We ran HSE06 ΔSCF on r²SCAN+rVV10 geometries on a surface Hf atom (bonded to 6 O, and to Cl of the adsorbate; 1.3 Å below the adsorbate-free surface's top heavy atom; one of 4 alike) beside reacted SiCl4 (split into Cl3Si (on Hf and O) and Cl (on Hf)) on clean monoclinic HfO₂(-111) surface (coverage 0.76 per nm²) (remark: its lab check passed, but had no case like this; its calibration, in a metal, may not carry over; other products may be lower; less sure for a transition metal in a compound) and found that its Hf 4f7/2 core-level binding energy (CLBE, from the surface's pre-adsorption vacuum level, aligned to one measured peak) is 21.67 eV.